tetragonal SrPd₂P₂ [No. 123] by r2SCAN → ε″ (interband, 0.5 eV) 39, ε″ (interband, 0.75 eV) 50, ε″ (interband, 1 eV) 19, ε″ (interband, 1.25 eV) 12, ε″ (interband, 1.5 eV) 11, ε″ (interband, 2 eV) 10
orthorhombic ordered Hg₀.₅Cd₀.₅Te [No. 62] by r2SCAN+rVV10 → energy above the convex hull 126 meV per atom, cohesive energy (E_coh) 1.98 eV atom⁻¹, D_calc 5.89 g/cm^3, ΔHf (incl. SOC) -0.216 eV atom⁻¹
cubic UB₁₂ [No. 225] by r2SCAN → U-projected spin moment magnitude from a calculation with spin-orbit coupling 0.44 Bohr magnetons
monoclinic ordered Rb₀.₅K₀.₅SbS₂ [No. 5] by r2SCAN+rVV10 shifted to the HSE06 gap → computed absorption threshold measured from the band-gap energy 0.20 eV, direct optical absorption onset E_onset at 10 μm⁻¹ 3.09 eV, α_dir(589 nm) 0.00 per μm, η_max of an ideal 0.5 μm thick solar cell (direct transitions only) 11.1 %
monoclinic La₄AsP₂Se [No. 10] by r2SCAN+rVV10 → computed E_gap 0.0 eV
TaVRuAl [F-43m] by r2SCAN → on-site magnetic moment m_Ta 0.04 Bohr magnetons, on-site magnetic moment m_V 2.24 Bohr magnetons, on-site magnetic moment m_Ru 0.25 Bohr magnetons
monoclinic C₄H₆ClN₃Zn [No. 14] by r2SCAN+rVV10 → Cl NQCC (absolute value) 24.9 MHz, highest nuclear quadrupole resonance frequency of chlorine 12.5 MHz
tetragonal PdPtGa₄ [No. 123] by r2SCAN (remark: metallic, and in good metals electrons carry most of the heat) → Pugh's ratio B/G 5.84, vl 4.03 km/s, transverse acoustic velocity 1.50 km/s, mean sound speed 1.71 km/s, Debye temperature (ΘD) 196 K, minimum lattice thermal conductivity κ_min 0.58 W/(m K)